| formula | symmetry | system | theory | remark | result |
|---|---|---|---|---|---|
| Hf₄WSe₅Te₅ | #156 | - | HSE06 | doubtful: the average over energy may be far from the value at the Fermi level itself, and can even change the other way | density of states within about 0.4 eV of the Fermi level 0.170 states/eV per atom |
| GeInSbTe4 | Cm | on the lattice of GeBiSbTe4 | r²SCAN+rVV10 | - | density of states within about 0.4 eV of the Fermi level 0.238 states/eV per atom |
| Mo₃VS₈ | #25 | - | r²SCAN+rVV10 | - | density of states within about 0.4 eV of the Fermi level 0.276 states/eV per atom |
| V6Cr2Mo3In | Immm | at 9 GPa | PBEsol | - | density of states within about 0.4 eV of the Fermi level 0.781 states/eV per atom |
| AsO₂ | #53 | pressurized to 6 GPa | LDA | - | density of states within about 0.4 eV of the Fermi level 0.023 states/eV per atom |
| IrSe2 | Pa-3 | - | r2SCAN | - | density of states within about 0.4 eV of the Fermi level 0.725 states/eV per atom; shear modulus (Hill average) 68.88 GPa; Young's modulus (Hill average) 178.8 GPa; elastic constant C11 260.5 GPa; elastic constant C12 90.84 GPa; elastic constant C44 59.91 GPa |
| Pd₉InSn₂ | #123 | - | BLYP | - | density of states within about 0.4 eV of the Fermi level 0.616 states/eV per atom |
| CoAl₆Ge₂ | #189 | P6̄2m ordered phase, 50% dissimilar pairs | PBEsol | - | density of states within about 0.4 eV of the Fermi level 0.269 states/eV per atom |